formula	symmetry	system	method	remark	result	lab value
scheelite-type SrMoO₄	-	-	WC	doubtful: it includes the strain energy of another functional's geometry	enthalpy of formation -2.65 eV/atom	formation enthalpy = -1544 kJ/mol, or -2.667 eV/atom
Pb₂Fe₂OS₂F₂	I4/mmm	-	HSE06	-	atomic volume 16.8 Å3/atom	-
K₂PdSe₂	Cmc2₁	-	HSE06	doubtful: it includes the strain energy of another functional's geometry	enthalpy of formation -1.04 eV/atom	-
In₂Al₃N₅	R3m	-1% biaxial strain parallel to (0001)	PBEsol	-	atomic volume 12.2 Å3/atom	-
BeZnTe₂	P4̄m2	uniaxial ε_[110] = +1.6%, ε⊥ = 0	HSE12s	-	calculated E_gap 2.60 eV	-
RbNaCdS2	I-4m2	-	r2SCAN	-	electron effective mass m* 0.27 m₀	-
Hf₂FeRh	P4/mmm	-	r2SCAN	-	atomic volume 16.4 Å3/atom	-
Na2ZrCl6	I4/m	-	PBEsol	doubtful	electron effective mass m* 2.08 m₀	-
La6Al2O	Fm-3m	-	vdW-DF-cx	-	electronic DOS in a window of about ±0.2 eV centered on the Fermi energy 1.016 states/eV per atom	-
NaCdIrH₆	F4̄3m	at 7.5 gigapascals	PBEsol	-	atomic volume 8.3 Å3/atom	-
SrMg₂As₂O₈	R3̄	-	MACE-MPA-0 (machine-learned potential)	-	lowest q = 0 optical phonon frequency ν_opt (minus sign if imaginary) -27.58 cm⁻¹	-
HfRhCo₄	F4̄3m	keeping the NbRhCo₄ lattice	r2SCAN+rVV10	-	magnetic moment 1.15 μB per atom	-
LaHfSbO₆	P312	-	AM05	doubtful	hole effective mass (harmonic mean over directions) 3.531 m₀	-
YIn₂SbTe₆	Pm	-	HSE06	-	calculated E_gap 0.62 eV	-
LiAgGa₂S₄	I4̄2m	+2.4% biaxial strain parallel to (001)	HISS	-	atomic volume 20.9 Å3/atom	-
Cs₃RbAs₄H₄	P1	at 2 gigapascals	HSE06	-	maximum distance from Cs to its first-shell neighbors 3.099 angstrom; relative volume variation -15.43 %	-
Cu₃VSe₃Te	R3m	-	TPSSh	-	calculated E_gap 1.37 eV	-
NbFePt2	P4/mmm	-	LDA	-	atomic volume 14.0 Å3/atom	-
Ag₂GaAl₂	P3̄m1	keeping the Pd₂GaAl₂ lattice	PBEsol	-	electronic DOS in a window of about ±0.2 eV centered on the Fermi energy 0.295 states/eV per atom; direction-averaged Drude plasma frequency 6.663 eV; free-carrier plasma energy in the ab plane 7.083 eV; Drude plasma energy ħω_p along the c axis 5.732 eV; orientation-averaged ρλ product 11.48 10⁻¹⁶ Ω m²; ρ0λ within the basal plane 10.43 10⁻¹⁶ Ω m²	-
Mg4SeTe3	I-42m	-0.8% biaxial strain in the (001) plane	r2SCAN	-	out-of-plane strain normal to (001) 1.058 %	-
NbVN2	P3m1	-	RPA@r2SCAN	doubtful: it includes the strain energy of another functional's geometry	enthalpy of formation -0.71 eV/atom	-
ZrGeO4	I41/a	-1.5% biaxial strain in the (001) plane	TASK	-	calculated direct band gap 5.742 eV	-
W₃Rh₂Pt	P4/mmm	-	r2SCAN	doubtful	Drude plasma energy ħω_p along the c axis 4.416 eV	-
Sc2Ti3Ir	R-3m	-	PBEsol	-	magnetic moment 0.40 μB per atom	-